DFT results

At the optB88-vdW//rev-vdW-DF2 level, the reaction TaCp(CO)2* → TaCp(CO)* + CO* on N-terminated ε-TaN(10-11) (remark: the same calculation in rev-vdW-DF2 missed its lab check; a pose with a barely broken bond is lower) shows an activation barrier from the adsorbed reactant of 0.04 eV.
At the DD-r2SCAN level, an As_Si-C_O pair in α-quartz SiO2 (μ_tot(q = 0) = 1 μB, μ_tot(q = -1) = 0 μB) (remark: it has rearranged away from the named sites; such barriers missed their lab check, and real ones can be far lower) shows a classical capture barrier from the configuration-coordinate curves (electron capture at charge 0) of 0.95 eV and a Marcus capture barrier (electron capture at charge 0) of 0.93 eV.
According to optB88-vdW//rev-vdW-DF2, the reaction CO* → C* + O* on Mo(110) precovered with 2.3 acac per nm² (1.75 nm² cell, acac: acetylacetonate) (remark: the same calculation in rev-vdW-DF2 missed its lab check on clean surfaces' barriers; the layer has a lower arrangement that the search missed; the clean surface's cell may differ in width) has an energy of the transition state less that on the clean surface, both relative to the gas of -0.06 eV.
According to r2SCAN ΔSCF on r2SCAN+rVV10 geometries, an S atom (bonded to Si and Ge of the surface) of adsorbed atomic S on Si0.5Ge0.5(100)(2×1) surface with one hydrogen atom bonded to each end of every dimer (θ = 0.82 nm⁻²) (remark: not checked against measurements; one random arrangement of the alloy; a bond of the surface opens) has a core-level S 2p3/2 binding-energy shift (relative to S bonded to 2 H in gaseous H2S) of -3.89 eV, an initial-state part of the S 2p3/2 shift (relative to S bonded to 2 H in gaseous H2S) of -0.29 eV and a final-state (screening) part of the S 2p3/2 shift (relative to S bonded to 2 H in gaseous H2S) of -3.60 eV.
At the r2SCAN level, the Cl–vacancy complex in Nb (Im-3m) (remark: not checked against measurements) shows a log10 of the vacancies per host atom needed to trap half of the Cl (100 °C) of -36.2, a log10 of the vacancies per host atom needed to trap half of the Cl (400 °C) of -20.5 and a log10 of the vacancies per host atom needed to trap half of the Cl (800 °C) of -13.3.
At the r2SCAN+rVV10 level, a shorted capacitor of polar (Pca21) Hf0.5Zr0.5O2 (111) between Pt(111) electrodes (6 cation planes thick, ordered alloy, fcc Pt strained to fit the film, abrupt single-domain model, polarization counted from cubic fluorite, polarized from bottom to top, with one O vacancy just above cation plane 5 from the bottom (by its place in the cubic fluorite), on a site that is threefold in the bulk, one per 45 Å², neutral cell, planes counted from the interface that the polarization points away from) (remark: not checked against measurements; an electrode reconstructed; the vacancy moved to another sort of site, and these values are for that one) shows a density of states at the Fermi level in cation plane 1 of 0.029 per eV per cation, a density of states at the Fermi level in cation plane 2 of 0.0019 per eV per cation, a density of states at the Fermi level in cation plane 3 of 0.00011 per eV per cation, a density of states at the Fermi level in cation plane 4 of 0.00015 per eV per cation, a density of states at the Fermi level in cation plane 5 of 0.0027 per eV per cation and a density of states at the Fermi level in cation plane 6 of 0.048 per eV per cation.
According to PBEsol on HSE06 geometries, P on Si's site next to a vacancy of Si in HfSiO4 (I41/amd) (charge 0, spin 1/2, about C1 symmetry, nucleus: O with 2 Hf at 1.94 to 1.97 Å, 2.5 Å from the atom with the most spin) has an isotropic ¹⁷O hyperfine coupling a of -20.0 MHz, an axial ¹⁷O hyperfine coupling b (A∥ = a + 2b) of -7.71 MHz and a net spin on the atom (in its Voronoi cell) of 0.049 electrons.
According to RPBE ΔSCF on r2SCAN+rVV10 geometries, a C atom (bonded to O and 3 C) of intact adsorbed tBuOH on bare Ru(0001) surface (θ = 0.99 nm⁻²) (remark: its lab check passed, but had no case like this) has a core-level C 1s binding energy (from the Fermi level, calibrated to one measured line) of 286.78 eV.
At the PBE0-D3(BJ) on r2SCAN+rVV10 geometries level, the reaction Si-Si + H2 → Si-H + H-Si of one molecule with one Si-Si bond in silicon-rich hydrogenated amorphous silicon nitride (SiN:H) with 13% H (modelled as Si52N56H16) (at one 2.37 Å bond picked for a low product, with the attacked Si bonded to 3 N and 1 Si, and the leaving Si to 3 N and 1 Si at angles of 98°, 98° and 117° to the bond) (remark: the glass is a bond-switching model; the highest of 2 saddles) shows a theoretical gap of the cell at Γ (at the transition state) of 3.97 eV.
At the RPBE on r2SCAN geometries level, diffusion of interstitial beryllium in Ti2AlN (P63/mmc) (remark: not checked against measurements) shows a migration barrier (within the (001) plane) of 0.85 eV, a upper bound on the migration barrier (in all three dimensions) of 4.33 eV and a solution energy at the highest saddle (against bulk Be) of 1.94 eV.
According to r2SCAN on HSE06 geometries, a F_O-V_Mg pair in rock-salt MgO (charge +1, spin 1, about Cs symmetry, nucleus: O with 6 Mg at 2.05 to 2.14 Å, 5.91 Å from the atom with the most spin) (remark: HSE06, which gave the structure, may spread the hole too far) has a quadrupole coupling eQVzz/h of ¹⁷O of -0.66 MHz and a net spin on the atom (in its Voronoi cell) of 0.035 electrons.
At the optB88-vdW//rev-vdW-DF2 level, CH3NCH2 on Si-terminated Mo5Si3(110) (remark: the same calculation in rev-vdW-DF2 missed its lab check on binding energies) shows a harmonic free energy of adsorption at 10 Pa (200 °C) of -0.85 eV, a harmonic free energy of adsorption at 10 Pa (300 °C) of -0.56 eV and a harmonic free energy of adsorption at 10 Pa (400 °C) of -0.27 eV.